Computed values

compound  system  functional  remark  result
amorphous indium gallium zinc oxide with an atomic ratio of In:Ga:Zn = 2:1:1  In atom (bonded to 5 O at 2.04 to 2.22 Å), defect-free, quenched sample 2  HSE06 on r2SCAN geometries  such values missed their lab check, which had only other elements; a learned potential made the glass  C_Q (e²qQ/h) of ¹¹⁵In 270 MHz
amorphous In-Ga-Zn oxide (In:Ga:Zn = 5:1:3)  In atom (neighbours O at 2.09, 2.10, 2.13 and 2.25 Å; H at 1.87 Å; nearest metal Ga at 2.99 Å; 1.87 Å from the defect) at an O vacancy holding two H (charge +2; as one H on metal and a hydroxyl; the missing O was bonded to 3 In and 1 Zn; nearest metals In at 2.1 Å, In at 2.1 Å, In at 2.6 Å, Zn at 2.7 Å and In at 3.6 Å)  LAK on r2SCAN geometries  such values missed their lab check, which had only other elements; a learned potential made the glass; includes a lasting rearrangement of the glass  C_Q (e²qQ/h) of ¹¹⁵In -159 MHz; EFG asymmetry parameter η 0.52
amorphous indium gallium zinc oxide with an atomic ratio of In:Ga:Zn = 2:3:1  In atom (bonded to 6 O at 2.08 to 2.40 Å), defect-free, quenched sample 1  r²SCAN  such values missed their lab check, which had only other elements; a learned potential made the glass  C_Q (e²qQ/h) of ¹¹⁵In 330 MHz; EFG asymmetry parameter η 0.53
amorphous InGaZnO4  In atom (with a share of the trapped electrons; neighbours O at 2.18, 2.19, 2.21, 2.24 and 2.40 Å; nearest metal In at 2.81 Å; 5.38 Å from the defect) at interstitial H (charge -1; as a hydroxyl; nearest metals Zn at 2.2 Å, Zn at 2.3 Å, Ga at 2.4 Å, In at 2.7 Å and In at 3.0 Å)  HSE06 on r2SCAN geometries  such values missed their lab check, which had only other elements; a learned potential made the glass; it may ionize in a larger cell; metals trap two of the electrons, and in HSE06 such forms are almost never as stable as charge +1; includes a lasting rearrangement of the glass  C_Q (e²qQ/h) of ¹¹⁵In 230 MHz; EFG asymmetry parameter η 0.72